DFT results

Co-Cu-In compound CoCuIn (I4mm), at a pressure of 12 GPa | optB88-vdW | DOS near E_F (about ±0.2 eV): 0.603 states/eV per atom | average band velocity magnitude at E_F: 3.285 10⁵ m/s
N2O (Pnma), +1.12% shear, axes [001] and [100] | LDA (remark: doubtful) | m_e*: 1.95 m₀
Hg6S4SeTe (Cm) | r²SCAN+rVV10 | computed E_g: 0.00 eV
Ir-Cu compound IrCu3 (C2/m), (001) biaxial strain, ε_∥ = +2%, ε_⊥ = 0 | PBEsol | DOS near E_F (about ±0.2 eV): 0.708 states/eV per atom | average band velocity magnitude at E_F: 3.635 10⁵ m/s | strain energy: 13.07 meV/atom | mean in-plane normal stress in the tension-positive convention: 8.377 GPa
Hf2Ir2Co2InGa (P-4m2), -2% biaxial strain in the (001) plane | PET-OMat-S (machine-learned potential) | V/N: 15.8 Å³ per atom
RbBrF2 (R-3m), in the CsBrF2 lattice | LDA | computed E_g: 2.84 eV
Pd2PtB2 (C2) | PBEsol | DOS near E_F (about ±0.2 eV): 0.144 states/eV per atom
BaCuAlF6 (barium copper aluminum fluoride) (P312), at a pressure of 1.5 GPa | r2SCAN | V/N: 14.8 Å³ per atom
Ti-Fe-Cu compound Ti4FeCu3 (P4/mmm) | r2SCAN (remark: doubtful) | bulk modulus B_0: 138 GPa
HgAlInSe2Te2 (C2) | r2SCAN | orientationally averaged effective hole mass (harmonic average): 0.287 m₀
ordered Ga0.6Al0.4As0.8Sb0.2 (Cm) | PBEsol | m_e*: 0.05 m₀
LiScNbCoCu2Al3 (Pm) | HSE06 | DOS near E_F (about ±0.2 eV): 0.502 states/eV per atom